Computed values

r²SCAN predicts that an O atom (bonded to 1 In and 2 Ga; 2.51 Å from the defect) at an O vacancy (charge 0; the missing O was bonded to 1 Ga and 2 Zn; nearest metals Ga at 1.5 Å, Zn at 1.6 Å, Zn at 1.7 Å, Zn at 3.2 Å and Ga at 3.3 Å) in amorphous multicomponent oxide with In, Ga and Zn cations in a mole ratio of 1:1:2 (remark: not checked against measurements; a learned potential made the glass; with the core hole its sign may differ) has an initial-state chemical shift of the O 1s binding energy from its mean in the defect-free film of -0.25 eV and a defect-induced initial-state shift in the O 1s binding energy of the same atom of -0.01 eV.
LAK on r²SCAN geometries predicts that an O atom (bonded to 1 In, 1 Ga and 1 Zn; 2.83 Å from the defect) at an O vacancy (charge +2; the missing O was bonded to 2 In and 1 Zn; nearest metals Zn at 2.0 Å, In at 2.5 Å, In at 2.6 Å, Zn at 2.8 Å and Zn at 3.0 Å) in melt-quenched amorphous InGaZnO4 (quench rate 270 K/ps) (remark: such values missed their lab check; a learned potential made the glass; includes a lasting rearrangement of the glass) has a ¹⁷O quadrupole coupling C_Q (eQV_zz/h) of 5.42 MHz.
PBEsol on HSE06 geometries predicts that the F interstitial in alpha-quartz SiO2 [P3_221] (charge 0, spin 1/2, about C1 symmetry, nucleus: Si with 1 F at 1.62 Å and 4 O at 1.62 to 2.04 Å, 2.04 Å from the atom with the most spin) (remark: the isotropic part lacks core polarization) has a Fermi-contact hyperfine coupling a for silicon-29 of 11.6 MHz and an anisotropic ²⁹Si hyperfine constant b (A∥ = a + 2b) of -0.55 MHz.
HSE06 on r²SCAN geometries predicts that a Zn atom (bonded to 4 O; 3.94 Å from the defect) at an O vacancy holding one H (charge +1; as H on metal; the missing O was bonded to 2 In, 1 Ga and 1 Zn; nearest metals Ga at 2.0 Å, In at 2.3 Å, In at 2.5 Å, Zn at 2.5 Å and In at 3.4 Å) in amorphous multicomponent oxide with In, Ga and Zn cations in a mole ratio of 5:1:3 (remark: such values missed their lab check; a learned potential made the glass) has a C_Q(⁶⁷Zn) of 23.8 MHz.
TASK on r²SCAN geometries gives β-Ga2O3:Ge (C2/m) with [Ge] = 1.6×10²¹ cm⁻³ (4.17% of the Ga sites) (neutral dopants periodically arranged on C_s sites with 4-fold oxygen coordination, undoped lattice constants from r2SCAN, SOC omitted) (remark: not checked against measurements; another form is close in energy, and other methods may prefer it) a relative band velocity at E_F (doped/undoped, with the dopant-array band-folding correction) of 0.99, a spectral weight retained by the unfolded band at E_F of 91 %, a Ge band character at E_F of 7.8 % and a site-projected band weight at the Fermi surface (replaced atom, before doping) of 2.2 %.
transition-state theory on HSE06-D3(BJ)//r²SCAN+rVV10 gives the reaction N-H* + N-AlMe(OiPr)* → (N)2Al(OiPr)* + CH4 (later ligand exchange; following N-H* + AlMe2(OiPr) → N-AlMe(OiPr)* + CH4; the grafted Al is bonded to one N and one NH2 of the surface) on AlN(10-10), with one NH2 on each top Al and one H on each top N (0.93 nm² cell) (remark: r2SCAN+rVV10 missed its lab check on barriers; may be largely strain) a log10 of the rate constant in s⁻¹ at 100 °C of -8.1, a log10 of the rate constant in s⁻¹ at 200 °C of -3.7, a log10 of the rate constant in s⁻¹ at 300 °C of -0.9 and a log10 of the rate constant in s⁻¹ at 400 °C of 1.2.
r²SCAN predicts that an O atom (bonded to 4 Hf at 2.08 to 2.49 Å; 3.6 Å from the defect's centre; 4.1 Å into the amorphous HfO2 from the electrode's outer plane) at interstitial N (2.1 Å into the amorphous HfO2 from the electrode's outer plane) in a stack of MIM capacitor with TiN(001) electrodes, amorphous HfO2 and amorphous SiO2 dielectrics and 1.7 added O per nm² (remark: one small model of the interface; includes a wider rearrangement of the stack) has a topological (Bader) charge of O in the ground state of -1.36 e and a core-hole-induced increase in on-site electron occupation for bands within about 1 eV of E_F of 0.00.
HISS predicts that N on O's site in amorphous In-Ga oxide (In:Ga = 1:2) (at an O site originally bonded to Ga at 1.84 Å, In at 2.11 Å, In at 2.19 Å) (remark: a learned potential made the glass; not checked against measurements, and a related check on crystals missed; a single hole may be bound too weakly; one site in one model) has a transition level ε(0/-) measured down from the CBM of 1.33 eV and a transition level ε(0/-) measured from the VBM of 2.68 eV.